Computed values

(100) Zr₃Hf₂C₅ surface in C2/m, 4.7 Å thick layer by HISS → calculated E_g 0.0 eV
Ga4Ge4Te3S in Pm by TASK → calculated E_g 1.0 eV
Ge₂BiSb₃Te₈ in Pm, 2D sheet, 2L by r²SCAN+rVV10 (remark: doubtful: the gap is so narrow that the bands may be crossed or inverted) → calculated E_g 0.1 eV
(101) Hf₅Te₄ surface in I4/m, 14.1 Å thick layer by HSEsol → calculated E_g 0.0 eV
InCdPSe in R3m by r²SCAN → calculated E_g 0.9 eV
PdV₈ in I4/mmm by vdW-DF2 → calculated E_g 0.0 eV
ScAl2 in P6/mmm by GGA-PBEsol → calculated E_g 0.0 eV [experiment: ScAl2 (C15 (Cu2Mg type), Fd-3m): band gap 0 eV (a metal, no gap)]
(112̄0) InAuNi₂Sb surface in P3m1, 4.2 Å thick layer by r²SCAN+rVV10 → calculated E_g 0.0 eV
Ta₂HfSiGe in Pmc2₁ by GGA-PBEsol → calculated E_g 0.0 eV
B4PAs2Sb in R3m, (11-20) surface, 3.4 Å film by LDA → calculated E_g 1.3 eV
Zr₃Ba₂O₈ in C2/m by DSH → calculated E_g 6.8 eV
(112̄0) Ca₃N₂ surface in P3̄m1, 9.6 Å thick layer by TASK → calculated E_g 1.9 eV [experiment: bulk Ca3N2 (α, anti-bixbyite, Ia-3): band gap 1.55 eV]